Simulation summary

[r²SCAN+rVV10] hydroxylated wurtzite ZnO(0001) (5.6 bridging OH/nm²), surface O atom (bonded to 2 Zn, and to In of the adsorbate; 0.2 Å above the adsorbate-free surface's top heavy atom) beside the adsorbed product of the step O-InMe2* + H2O → O-InMe(OH)* + CH4 (earlier: InMe3 binds at O-H and loses Me as CH4), θ = 0.92 nm⁻² (remark: the slab has an unscreened polarization field; the product may have lower forms): minimum bond distance r_min(O–Zn) = 1.96 Å, max. O-Zn bond distance = 2.09 Å, r(O_surf–In_ads) = 2.02 Å